LDA on PBEsol geometries gives randomly placed S atoms on W sites in W in Im-3m (3.0 per 100 lattice sites) a N(EF) of 0.47 states/(eV atom). r2SCAN on PBEsol geometries gives random substitution of molybdenum by chlorine in Mo in Im-3m, cubic (c = 6.0/100 per lattice site) a N(EF) of 0.58 states/(eV atom). r2SCAN on PBEsol geometries predicts that random substitution of nickel by platinum in NiSi2 in Fm-3m, cubic (9% of Ni sites, equivalent to 2.9 per 100 total lattice sites) has a N(EF) of 0.25 states/(eV atom). DFT (PBEsol) predicts that randomly placed Zn atoms on Al sites in Al in Fm-3m (12.0 per 100 lattice sites) has a N(EF) of 0.37 states/(eV atom). RPBE on rescaled r2SCAN geometries gives an unsupported (11-20) film with a thickness of 0.68 nm, made of Ru in P6_3/mmc, hexagonal (slab of 5 atomic layers, ordered F adlayer (5 atoms/nm²) on the top surface) (remark: functionals differ widely on its moments) a DOS(EF) normalised by the number of atoms in the conductor of 1.34 states/(eV atom). DFT (PBEsol) predicts that random substitution of tungsten by copper in WC in P-6m2, hexagonal (6% of W sites, equivalent to 2.9 per 100 total lattice sites) has a N(EF) of 0.22 states/(eV atom). DFT (PBEsol) gives randomly placed Ir atoms on Ta sites in Ta in Im-3m (12.0 per 100 lattice sites) a N(EF) of 0.85 states/(eV atom). DFT (PBEsol) gives random substitution of silicon by tin in NiSi in Pnma, orthorhombic (6% of Si sites, equivalent to 3.1 per 100 total lattice sites) a N(EF) of 0.27 states/(eV atom). DFT (PBEsol) gives random substitution of cobalt by zinc in CoSi2 in Fm-3m, cubic (17% of Co sites, equivalent to 5.8 per 100 total lattice sites) a N(EF) of 0.21 states/(eV atom). DFT (r2SCAN) gives an unsupported (112) film with a thickness of 2.28 nm, made of Al3Ti in I4/mmm, tetragonal (D022-type, 10 atomic planes) (remark: magnetic here, unlike the bulk, perhaps spuriously; functionals differ widely on its moments) a N(EF) of 0.418 states/(eV atom). DFT (r2SCAN) predicts that an unsupported (111) film with a thickness of 0.87 nm, made of TiSi2 in Fddd, orthorhombic (a<b<c axis convention, 14 atomic layers, both sides ending in Si with the cut 0.28 Å above the next Si layer, ordered layer of adsorbed Cl (4.4 atoms/nm²) on the top surface) has a DOS(EF) normalised by the number of atoms in the conductor of 0.420 states/(eV atom).